DFT results

compound  system  functional  remark  G$_{ads}$ (harmonic), 10 Pa, 200 °C [eV]  G$_{ads}$ (harmonic), 10 Pa, 300 °C [eV]  G$_{ads}$ (harmonic), 10 Pa, 400 °C [eV]
Ru(dmbd)(CO)3 adsorbed on Ru(0001)  dmbd: 2,3-dimethylbutadiene  optB88-vdW//rev-vdW-DF2  the same calculation in rev-vdW-DF2 missed its lab check on binding energies; a ligand is bound by another atom than usual; some starts fell apart, so it may be short-lived  -2.10  -1.77  -1.44
O$_2$ adspecies on the Al termination of RuAl(100)  -  rev-vdW-DF2  this method missed its lab check on binding energies  -2.26  -2.02  -1.79